DFT results

one Cs atom on suspended single-layer 1H-NbS$_2$ with two vertically aligned S vacancies, one per face, where the adatom comes to rest | rev-vdW-DF2 | Bader charge of Cs: 0.87 e | site-projected moment of Cs (Hirshfeld scheme): 0.00 μB | net spin moment: 0.0 μB | r$_{min}$(Cs–S): 3.82 angstrom | r$_{min}$(Cs–Nb): 4.14 angstrom